DFT results

At the r²SCAN+rVV10 level, BaIn2Te4 (Ama2) shows a m*_DOS,e of 0.50 m_e, an electron effective mass in the lightest direction of 0.33 m_e, a maximum directional electron effective mass of 1.08 m_e, a splitting between the lowest and next conduction bands at the conduction band minimum of 1.12 eV, a density of states effective mass of holes mdh of 1.89 m_e and a mh* along the lightest direction of 0.57 m_e.